Calculated properties

crystal & system & functional & remark & energy of the most strongly bound state found (relative to the separated reactants) [eV] & reaction energy (from the most strongly bound state found to the separated products) [eV] \\
\hline
six-coordinate site of α-AlF$_{3}$(01-12) & ligand transfer F* + HCl → Cl* + HF, which hands Cl to a top Al atom (originally bonded to 6 F), 1.92 nm² surface cell & rev-vdW-DF2//r²SCAN+rVV10 & not checked against measurements & -1.09 & 1.43 \\